r²SCAN+U+rVV10 predicts that a (001)-oriented monoclinic CoC2O4·2H2O surface (terminated by 2 O, with CH2, pattern: 1 of 2 that end so beneath) has a local moment on the cobalt atoms nearest the surface of 2.60 μ_B.

r²SCAN+U gives a (10-14)-oriented O3-NaFeO2 surface (O-terminated, with NaFe beneath) a local moment on the oxygen atoms nearest the surface of 0.29 μ_B and a local moment on the iron atoms nearest the surface of 3.90 μ_B.

r²SCAN+rVV10 predicts that the (001) surface of CrNbSe5 [P21/m] (ending in half a plane of Se over NbSe) has a local moment on the chromium atoms nearest the surface of 2.84 μ_B.

DFT (r2SCAN) gives a (0001)-oriented ErMn2 surface [No. 194] (terminated by a half-occupied layer of Mn, with Er beneath) (remark: 4f moments left out) a local moment on the manganese atoms nearest the surface of 4.03 μ_B.